{"formula": "amorphous SiO2 with 4.1 OH/nm²", "case": "band of the antisymmetric C-H stretch of CH3 bonded to O (the higher in wavenumber of 2 such; 3 modes per cell) at the reacting site after the step O-H* + O-Hf(OMe)3* → (O)2Hf(OMe)2* + MeOH (earlier: Hf(OMe)4 monomer binds at O-H and loses OMe as MeOH), 1.5 nm² surface cell", "xc": "r²SCAN+rVV10", "remark": "such values missed their lab check in r2SCAN+rVV10; one small patch, and a learned potential made the glass; the product may have lower forms", "harmonic frequency ω of the band's lowest-frequency mode [1/cm]": 3062, "max. harmonic freq. in the band [1/cm]": 3074}
{"formula": "AlN(10-10), with one NH2 on each top Al and one H on each top N", "case": "band of the rock of NH2 bonded to Al (mixed with the Al-N stretch of NH2 bonded to Al; 2 modes per cell) at the reacting site after the step N-H* + MoO2Cl2 → N-MoO2Cl* + HCl, 0.9 nm² cell", "xc": "r²SCAN+rVV10", "remark": "the product may have lower forms", "harmonic frequency ω of the band's lowest-frequency mode [1/cm]": 756, "max. harmonic freq. in the band [1/cm]": 767}
{"formula": "β-Si3N4(0001) with NH2 and NH coverages of 6.0 and 6.0 nm⁻²", "case": "band of the rock of NH2 bonded to Si (5 modes per cell) at the reacting site before the step Mo(CO)6 → Mo(CO)5* + CO, 1.5 nm² surface cell", "xc": "r²SCAN+rVV10", "remark": "such values missed their lab check in r2SCAN+rVV10", "harmonic frequency ω of the band's lowest-frequency mode [1/cm]": 872, "max. harmonic freq. in the band [1/cm]": 909, "harmonic wavenumber for polarization perpendicular to the surface [1/cm]": 894, "IR frequency in the harmonic approximation, with the E-field along the surface [1/cm]": 882}
{"formula": "amorphous InGaZnO4 with 6.9 OH/nm²", "case": "band of the antisymmetric C-H stretch of CH3 bonded to Al (4 modes per cell) at the reacting site before the step O-H* + O-AlMe2* → (O)2AlMe* + CH4 (earlier: AlMe3 monomer binds at O-H and loses Me as CH4), 1.2 nm² surface cell", "xc": "r²SCAN+rVV10", "remark": "such values missed their lab check in r2SCAN+rVV10; one small patch, and a learned potential made the glass; noisy force constants", "harmonic frequency ω of the band's lowest-frequency mode [1/cm]": 3055, "max. harmonic freq. in the band [1/cm]": 3067}